1. ordered Sn0.25Ge0.75 (P-4m2), dilute Sb solute: r²SCAN heat of solution of Sb on Sn's site 0.52 eV, heat of solution of Sb on Sn's site at saturation 0.56 eV, change of volume by one atom of Sb on Sn's site 8.1 Å³